Simulation summary

Calculations on ordered Fe3Sn0.5Si0.5 [P4/mmm] with DFT (r2SCAN) yield a mean atomic volume of 12.6 Å^3/atom. With DFT (r2SCAN), we obtain for CuAu4Al3 [I4/mmm] a mean atomic volume of 15.6 Å^3/atom. Calculations on Rb3Ho2BiS6 [C2/m] with r2SCAN+rVV10 yield a mean atomic volume of 27.1 Å^3/atom. Calculations on SrAcZn2 [Fm-3m] with DFT (r2SCAN) yield a mean atomic volume of 29.4 Å^3/atom.